First-principles data

At the HSE level, an ultrathin sheet of tin dioxide (SnO2) shows a VBM depth below vacuum of 9.6 eV.

At the HISS level, the (010) face of ordered Cd0.2Zn0.8S0.4Te0.6 [Cm, monoclinic] (6.2 Å thin film) shows a VBM depth below vacuum of 6.3 eV.

At the r2SCAN+rVV10 level, the (100) surface of KAg2PSe4 [I-42m] (13.7 Å film) shows a VBM depth below vacuum of 4.7 eV.

At the GGA-PBEsol level, the (100) face of O8Pd3Zn2 [C2/m, monoclinic] (9.4 Å thin film) shows a VBM depth below vacuum of 6.8 eV.

According to rVV10, a sheet of PtSSe [Cm] (1 layer) (remark: doubtful) has a VBM depth below vacuum of 6.5 eV.

According to r2SCAN+rVV10, the (100) surface of Sr2CoWO6 [I4/m] (11.0 Å film) (remark: not the ground state) has a VBM depth below vacuum of 4.4 eV.

According to r²SCAN, the (010) surface of HgZn3Te4 [Cm] (6.5 Å film) has a VBM depth below vacuum of 5.4 eV.

According to HSEsol, the (100) face of BLiMgN2 [I-4m2, tetragonal] (3.8 Å thin film) has a VBM depth below vacuum of 5.5 eV.